* bare amorphous InGaZnO4, surface O atom (bonded to 2 Ga, and to Hf of the adsorbate; 0.2 Å below the adsorbate-free surface's top heavy atom) beside intact adsorbed HfCp(NMe2)3, coverage 0.86 per nm²: r²SCAN+rVV10 (remark: one small patch, and a learned potential made the glass) shortest O–Ga bond length 1.83 Å, length of the longest oxygen–gallium bond 2.12 Å, bond length between surface O and adsorbate Hf 2.09 Å
* β-Ga$_{2}$O$_{3}$ (010) surface without adsorbates, surface O atom (bonded to 2 Ga, and to Si of the adsorbate; 0.2 Å above the adsorbate-free surface's top heavy atom) beside the adsorbed product of the step SiMe3(NMe2) → SiMe3* + NMe2*, coverage = 0.73/nm2: r²SCAN+rVV10 (remark: the surface is metastable, as it has a lower form; the product may have lower forms) shortest O–Ga bond length 1.93 Å, length of the longest oxygen–gallium bond 2.11 Å, bond length between surface O and adsorbate Si 1.69 Å